First-principles data

With r²SCAN, we obtain for Na2Ca3AuSb3 (No. 38) an electron band mass of 0.31 mₑ.
With r2SCAN+rVV10, we obtain for LiCrS2 (I41/amd) an electron band mass of 0.40 mₑ.